{"compound": "CsSc20S22", "space_group": "Pmm2", "method": "r2SCAN+rVV10", "cell volume per atom [Å³ per atom]": 19.3}
{"compound": "Li8Sr8Mg2Ga8Al13SiN31", "space_group": "P1", "method": "r2SCAN", "crystal density [g cm⁻³]": 4.27, "formation energy ΔEcp relative to the most competing phases [meV atom⁻¹]": 43, "atomization energy per atom [eV atom⁻¹]": 4.64}
{"compound": "BaSrO2", "space_group": "P4/mmm", "method": "r2SCAN", "calculated band gap [eV]": 2.62}
{"compound": "LiSrCaMg2AlN4", "space_group": "P2_1/m", "system": "(100) surface plane", "method": "r2SCAN", "surface energy σ [J m-2]": 1.20}
{"compound": "La3CdAlS7", "space_group": "P63", "method": "r2SCAN+rVV10", "cell volume per atom [Å³ per atom]": 23.1}
{"compound": "Be2SeS", "space_group": "I-42d", "method": "a search for surface states (r2SCAN)", "remark": "may differ on a face or cut of like energy", "calculated energy depth to which empty surface states extend into the bandgap [eV]": 0.23, "calculated extent of occupied surface states into the band gap [eV]": 0.00, "calculated energy range of the band gap covered by surface states [eV]": 0.23}
{"compound": "BiRuS", "space_group": "P21/c", "method": "G0W0 with spin-orbit coupling", "calculated band gap [eV]": 0.64}
{"compound": "orthorhombic CaVO3", "space_group": "Pnma", "system": "(001) surface", "method": "r2SCAN", "surface energy σ [J m-2]": 1.13}